First-principles data

Na2MnU2(C2O4)6·4H2O (P-1) by r²SCAN+U shifted to the HSE06 gap -> onset of direct absorption at 1 per μm 3.45 eV, computed onset above band gap 0.36 eV, onset of direct absorption at 10 per μm 5.70 eV, direct absorption at 589 nm 0.00 per μm, efficiency of an ideal solar cell 0.5 μm thick by direct absorption 1.7 %